Simulation summary

Compound; Symmetry; System; Method; Remark; Result
ordered Mg0.5Zn0.5Se; P3m1; As(Se) center (next to 4 Mg), on 1 of 16 sublattice sites; DFT-PBE; doubtful: the moment doesn't fit the electron count, so bands are partly filled on this k-mesh; "total spin moment m_s of the cell 0.780 Bohr magnetons; maximum local spin moment 0.242 Bohr magnetons"
Al3NPSb; Cm; -; r²SCAN+D3(BJ); doubtful: it includes the strain energy of another functional's geometry; heat of formation -0.59 eV/atom